Calculated properties

Formula, Space group, Case, Method, Remark, Result, expt.
In2SeS, P3m1, P3m1 order with 17% unlike pairs, PBE+D3(BJ), -, mass per unit volume 5.100 g/cc; average nearest-neighbor distance 2.598 Å; length of lattice vector a 3.959 Å; c 32.69 Å, -
V3YO6, R3, -, PBE, -, mass per unit volume 5.082 g/cc; average nearest-neighbor distance 2.009 Å; length of lattice vector a 5.241 Å; c 13.92 Å; V-site bond length averaged over the 6 nearest neighbours 2.031 Å, -
hcp gadolinium, P63/mmc, -, PBEsol, -, mass per unit volume 8.337 g/cc; average nearest-neighbor distance 3.515 Å; length of lattice vector a 3.562 Å; c 5.700 Å; Gd-site bond length averaged over the 12 nearest neighbours 3.538 Å, "density = 7.886 g/cm³ (hcp, 298 K), a = 3.629, c = 5.759 Å (hcp, 293 K)"
Bi2Mg4Se, P4/mmm, -, LDA, -, mass per unit volume 5.219 g/cc; average nearest-neighbor distance 2.847 Å; length of lattice vector a 5.768 Å; c 5.683 Å; Bi-site bond length averaged over the 6 nearest neighbours 2.870 Å, -
TaNb3C3Si, P3m1, -, PBE, -, mass per unit volume 8.639 g/cc; average nearest-neighbor distance 2.269 Å; length of lattice vector a 3.181 Å; c 22.98 Å; mean radius of the first coordination shell around the tantalum site 2.227 Å, -
Al4SeS3, P-3m1, P-3m1 order with 0% unlike pairs, PBE+D3(BJ), -, mass per unit volume 2.646 g/cc; average nearest-neighbor distance 2.346 Å; length of lattice vector a 3.592 Å; c 31.80 Å, -
Bi2SnS2Te2, I-4m2, -, PBE, -, mass per unit volume 6.684 g/cc; average nearest-neighbor distance 2.936 Å; length of lattice vector a 6.126 Å; c 11.33 Å; mean radius of the first coordination shell around the bismuth site 3.029 Å, -
HfWO5, Amm2, -, PBEsol, -, mass per unit volume 7.480 g/cc; average nearest-neighbor distance 1.909 Å; length of lattice vector a 3.841 Å; length of lattice vector b 3.844 Å; c 13.30 Å; Hf-site bond length averaged over the 5 nearest neighbours 2.026 Å, -
GaAlN2, P-6m2, -, PBE+D3(BJ), -, mass per unit volume 3.429 g/cc; average nearest-neighbor distance 1.824 Å; length of lattice vector a 3.160 Å; c 6.986 Å; Ga-site bond length averaged over the 3 nearest neighbours 1.824 Å, -
Al2LuYO6, R3, -, PBE, -, mass per unit volume 6.622 g/cc; average nearest-neighbor distance 1.963 Å; length of lattice vector a 5.287 Å; c 12.86 Å, -
BST50, Fm-3m, +1.6% uniaxial strain along [001], PBE, -, mass per unit volume 5.425 g/cc; average nearest-neighbor distance 2.157 Å; minimum first-shell distance around O 1.984 Å; largest O–ligand distance in the first coordination shell 2.024 Å; mean transverse normal strain -0.400 %, -
CaCoOSe, Cmcm, -, PBEsol, -, mass per unit volume 5.198 g/cc; average nearest-neighbor distance 2.137 Å; length of lattice vector a 3.428 Å; length of lattice vector b 13.21 Å; c 5.474 Å; Ca-site bond length averaged over the 10 nearest neighbours 2.867 Å, -
Sn3P4, P63/m, -, PBE, -, mass per unit volume 3.767 g/cc; average nearest-neighbor distance 2.545 Å; length of lattice vector a 10.88 Å; c 4.129 Å; P-site bond length averaged over the 3 nearest neighbours 2.561 Å, -
Al2V3Ti3C4, P3m1, -, r2SCAN, -, mass per unit volume 4.698 g/cc; average nearest-neighbor distance 2.169 Å; length of lattice vector a 2.994 Å; c 18.14 Å; mean radius of the first coordination shell around the vanadium site 2.057 Å, -
YScO3, P63/mmc, -, PBEsol, -, mass per unit volume 4.384 g/cc; average nearest-neighbor distance 2.167 Å; length of lattice vector a 3.566 Å; c 12.51 Å; Y-site bond length averaged over the 5 nearest neighbours 2.131 Å, "YScO3 (perovskite, Pnma): density = 4.931 g/cm³ (from unit-cell volume)"
GeZr3O8, Amm2, -, PBE, -, mass per unit volume 5.764 g/cc; average nearest-neighbor distance 1.970 Å; length of lattice vector a 3.632 Å; length of lattice vector b 6.930 Å; c 10.86 Å; Ge-site bond length averaged over the 4 nearest neighbours 1.913 Å, -
SnSrNCl, R3m, -, PBEsol, -, mass per unit volume 4.811 g/cc; average nearest-neighbor distance 2.577 Å; length of lattice vector a 3.644 Å; c 23.03 Å; Sr-site bond length averaged over the 6 nearest neighbours 2.711 Å, -
Zr4CSb4, I4/mmm, -, PBEsol, -, mass per unit volume 5.335 g/cc; average nearest-neighbor distance 2.635 Å; length of lattice vector a 4.555 Å; c 25.92 Å; mean radius of the first coordination shell around the antimony site 2.918 Å, -
Ni4GeSi3, Pm, -, PBE, -, mass per unit volume 6.452 g/cc; average nearest-neighbor distance 2.303 Å; length of lattice vector a 5.246 Å; length of lattice vector b 3.378 Å; c 5.688 Å; β (conventional cell) 90.05 deg, -
wurtzite cadmium selenide, -, -, PBEsol, -, mass per unit volume 5.671 g/cc; average nearest-neighbor distance 2.629 Å; length of lattice vector a 4.296 Å; c 7.013 Å; Se-site bond length averaged over the 4 nearest neighbours 2.630 Å, "density = 5.74 g/cm³ (300 K), a = 4.3, c = 7.007 Å (wurtzite)"
cubic Heusler GaMn3, -, -, PBEsol, not the ground state, mass per unit volume 8.645 g/cc; average nearest-neighbor distance 2.446 Å; length of lattice vector a 5.648 Å; Mn-site bond length averaged over the 8 nearest neighbours 2.446 Å, "GaMn3 (D0_3, Fm-3m): a = 5.91 Å (cubic, out-of-plane parameter, film on V (001)); GaMn3 (tetragonal, I4/mmm): density = 7184 kg/m³ (300 K, from X-ray cell)"
TaBiSr2O6, Amm2, -, PBEsol, -, mass per unit volume 6.684 g/cc; average nearest-neighbor distance 2.085 Å; length of lattice vector a 8.175 Å; length of lattice vector b 6.169 Å; c 6.514 Å; Bi-site bond length averaged over the 6 nearest neighbours 2.292 Å, -
CSi7, P-4m2, -, PBEsol, -, mass per unit volume 2.501 g/cc; average nearest-neighbor distance 2.214 Å; length of lattice vector a 3.646 Å; c 10.42 Å; C-site bond length averaged over the 4 nearest neighbours 2.064 Å, -
NiCu5Ti4, P4/mmm, -, PBE, -, mass per unit volume 6.743 g/cc; average nearest-neighbor distance 2.608 Å; length of lattice vector a 3.108 Å; c 14.48 Å; mean radius of the first coordination shell around the copper site 2.779 Å, -
NaBiTe2, Fdd2, -, r2SCAN, -, mass per unit volume 6.024 g/cc; average nearest-neighbor distance 3.010 Å; length of lattice vector a 8.993 Å; length of lattice vector b 12.98 Å; c 9.206 Å; minimum Bi–neighbor distance d_min 2.944 Å, -
ZnTe, F-43m, +0.5% biaxial strain in the (001) plane, PBE, -, mass per unit volume 5.405 g/cc; average nearest-neighbor distance 2.680 Å; minimum first-shell distance around Zn 2.680 Å; largest Zn–ligand distance in the first coordination shell 2.680 Å; out-of-plane strain ε⊥ for the (001) orientation -0.533 %, "unstrained ZnTe (zincblende, F-43m): density = 5.636 g/cm³"
AlB3P4, C2/m, -, PBE+D3(BJ), -, mass per unit volume 2.429 g/cc; average nearest-neighbor distance 1.913 Å; length of lattice vector a 27.80 Å; length of lattice vector b 3.173 Å; c 5.682 Å; β (conventional cell) 90.03 deg, -
In2Ag2Au3Si3, Pm, -, r2SCAN, -, mass per unit volume 9.692 g/cc; average nearest-neighbor distance 2.622 Å; length of lattice vector a 5.650 Å; length of lattice vector b 3.320 Å; c 10.59 Å; β (conventional cell) 105.0 deg, -
Ga2SbAs, F-43m, -, PBEsol, -, mass per unit volume 5.450 g/cc; average nearest-neighbor distance 2.513 Å; length of lattice vector a 11.79 Å; Sb-site bond length averaged over the 4 nearest neighbours 2.604 Å, -
HfZr2SiO8, Amm2, -, r2SCAN, -, mass per unit volume 6.653 g/cc; average nearest-neighbor distance 1.911 Å; length of lattice vector a 3.606 Å; length of lattice vector b 6.651 Å; c 10.76 Å; Si-site bond length averaged over the 4 nearest neighbours 1.815 Å, -
Zr3NbSe8, Pmm2, -, r2SCAN+D3(BJ), -, mass per unit volume 5.609 g/cc; average nearest-neighbor distance 2.666 Å; length of lattice vector a 3.633 Å; length of lattice vector b 12.93 Å; c 6.293 Å; Zr-site bond length averaged over the 6 nearest neighbours 2.698 Å, -
rock-salt scandium antimonide, -, +2% uniaxial strain along [001], LDA, -, mass per unit volume 5.728 g/cc; average nearest-neighbor distance 2.870 Å; minimum first-shell distance around Sb 2.870 Å; largest Sb–ligand distance in the first coordination shell 2.934 Å; mean transverse normal strain -0.233 %, -